Calculated properties

Calculations on iron silicide (FeSi2) in Fm-3m with time-dependent r2SCAN yield an energy of the dominant peak in the electron energy-loss spectrum from time-dependent DFT of 20.7 eV.
Calculations on Na2ZnSi3O8 in P21 with HSE06 hybrid DFT yield an E_f of -2.5 eV atom⁻¹.